Simulation summary

At the r2SCAN+U level, Na2CuP2O7 (C2/c) shows a shear modulus of 27 GPa and a Young's modulus of 69 GPa.
According to r²SCAN, LiPd6Te (I4/mmm) has a shear modulus of 39 GPa and a Young's modulus of 107 GPa.
According to r2SCAN+rVV10, SrAuIn (Pnma) has a shear modulus of 22 GPa and a Young's modulus of 60 GPa.
At the r2SCAN+rVV10 level, Mo3Al2GeSi3 (C2) shows a shear modulus of 144 GPa and a Young's modulus of 347 GPa.
At the r2SCAN+rVV10 level, CuAu2AsTe4 (I-42m) shows a shear modulus of 13 GPa and a Young's modulus of 36 GPa.
At the r²SCAN level, Ti3Zn (Pm-3m) shows a shear modulus of 55 GPa and a Young's modulus of 142 GPa.
At the GGA-PBEsol level, Ag3TeSe4 (Cmmm) shows a shear modulus of 21 GPa and a Young's modulus of 58 GPa.
At the r2SCAN+rVV10 level, potassium fluoroselenite (KSeO2F) (P2_1/m) shows a shear modulus of 12 GPa and a Young's modulus of 32 GPa.
According to r²SCAN, Ba8SrB6N12 (Pm-3m) has a shear modulus of 29 GPa and a Young's modulus of 76 GPa.
According to r²SCAN, Ag8Sn3 (C2/m) has a shear modulus of 18 GPa and a Young's modulus of 52 GPa.
At the r2SCAN+U level, 2H-CuAlO2 (P63/mmc) shows a shear modulus of 83 GPa and a Young's modulus of 218 GPa.
At the r²SCAN level, Tl2GeS3 (P-1) shows a shear modulus of 7 GPa and a Young's modulus of 19 GPa.
According to r²SCAN, SrZrGeO5 (C2/c) has a shear modulus of 47 GPa and a Young's modulus of 122 GPa.
According to r2SCAN+rVV10, zinc blende ZnPo has a shear modulus of 20 GPa and a Young's modulus of 52 GPa.
At the r²SCAN level, neodymium oxide chloride (NdOCl) (P4/nmm) shows a shear modulus of 40 GPa and a Young's modulus of 103 GPa.
At the r2SCAN+rVV10 level, LaLuAl4 (F-43m) shows a shear modulus of 48 GPa and a Young's modulus of 119 GPa.